Calculated properties

PET-OMat-S (machine-learned potential) run on Co4GeSi3 in P21, #4 finished: lowest optical phonon frequency at Γ (imaginary shown as negative) = 136.7 cm-1
PBEsol run on Sr2SnTiO6 in I4/m, #87 finished: lowest optical phonon frequency at Γ (imaginary shown as negative) = -40.75 cm-1
PBEsol run on CTa2 in P-3m1, #164, with the lattice vectors of CV2 finished: lowest optical phonon frequency at Γ (imaginary shown as negative) = 175.3 cm-1
PBEsol run on InN, -0.5% equibiaxial strain in (11-20) finished: lowest optical phonon frequency at Γ (imaginary shown as negative) = 83.01 cm-1